Q: What does optB88-vdW//rev-vdW-DF2 give for CHCO* dissociation into CH* and CO* on Mo(321) (remark: the same calculation in rev-vdW-DF2 missed its lab check; the saddle has no imaginary mode on a rigid slab)?
A: The energy barrier for the surface reaction from the adsorbed initial state is 0.77 eV.

Q: What does r2SCAN meta-GGA give for the asymmetric 43.2° grain boundary (5 -8 4)/(-10 -2 1) (Σ35) in L12 Al3Lu?
A: The circumradius of the largest empty Delaunay sphere through the nuclei is 2.50 angstrom.